First-principles data

Within r²SCAN, Li2In in Cmcm is found to have a theoretical band-gap energy of 0.00 eV.
CsRb2OCl in Amm2 was studied in HSE06, where its theoretical band-gap energy equals 1.80 eV.